TiNb2Ge (space group Cmcm) by BEEF-vdW (remark: doubtful: it includes the strain energy of another functional's geometry) -> energy of mixing from Ti3Ge and Nb3Ge in the Cmcm structure 48.09 meV/atom